Crystal	Case	Functional	Remark	Segregation energy from the film's middle (negative if favorable) [eV per Al]
a free-standing (101) film of 6 cation layers cut from tetragonal (P42/nmc) HfO2	indexed on a 3.6 × 3.6 × 5.2 Å cell, bare, doped with 1 Al for Hf and 1 interstitial H per 45 Å² cell, dopants in the second cation layer	one-shot HSE06 on r2SCAN+rVV10 orbitals and geometries	the same calculation in r2SCAN+rVV10 missed its lab check; the doped film is only metastable; the doped film is only metastable with the dopants in the middle	-0.432